| compound | space group | system | method | remark | result |
|---|---|---|---|---|---|
| ZnCd$_2$SeTe$_2$ | P3m1 | I-for-Te substitution (site 3 of 4), substitution level 1/16 | vdW-DF | doubtful: it includes the strain energy of another functional's geometry | substitution energy E$_{sub}$ -0.07 eV |
| W-Ru compound WRu$_5$ | P$\bar{6}$2m | (10$\bar{1}$0) slab, slab thickness = 4.1 Å | HSE06 | - | mean density of states in a window of roughly ±0.2 eV centred on E$_F$ 0.702 states/eV per atom |
| SrYCuSTe2 | Cmcm | - | MVS | - | reciprocal of the direction-averaged inverse hole effective mass 0.441 m0 |
| La-Pd-Zn-Sn compound La$_4$Pd$_4$Zn$_3$Sn | Pm | - | HSE06 | - | mean density of states in a window of roughly ±0.4 eV centred on E$_F$ 0.417 states/eV per atom; enthalpy of mixing ΔH$_{mix}$ from the Pnma end members LaPdZn and LaPdSn 1.921 meV atom⁻¹ |
| BeH2O2 | P212121 | - | PBEsol | - | computed maximum bandgap in the neighbourhood of the Fermi energy 5.829 eV; computed E$_{LUMO}$ − E$_{HOMO}$ 5.829 eV |
| Ti$_2$W$_3$N$_5$ (titanium tungsten nitride) | P$\bar{6}$m2 | neutral N vacancy (site 3 of 3), 40-site supercell, all Δμ = 0 relative to the elemental phases | PET-OMat-S (machine-learned potential) | - | defect formation energy 0.64 eV |
| In$_2$GaTe$_3$ (indium gallium telluride) | P$\bar{3}$m1 | neutral interstitial In, 24-site supercell, all Δμ = 0 relative to the elemental phases | PET-MAD-S 1.6 (machine-learned potential) | - | defect formation energy 1.26 eV |
| Fe$_2$Al$_3$Si (iron aluminum silicide) | Fd$\bar{3}$m | As-for-Al substitution, substitution level 1/12 | r2SCAN | - | substitution energy E$_{sub}$ 1.31 eV |
| SrTa$_2$O$_6$ (strontium tantalum oxide) | - | (010) film, approximately 8 Å thick, indexed in the unit cell of the ordered structure | optPBE-vdW | - | E$_{vac}$ − E$_{VBM}$ 6.62 eV |
| YBiSb4O8BrCl | I4mm | - | SevenNet-0 (machine-learned potential) | - | E$_{form}$ -1.67 eV atom⁻¹ |
| Ba$_3$MgGe$_2$ (barium magnesium germanide) | Ibam | (100) slab, slab thickness = 11.5 Å | HSE06 | - | WF 2.66 eV |
| BrN3Pb (010) surface | Pnma | 8.4 Å slab | HISS | - | computed lowest direct bandgap 4.100 eV |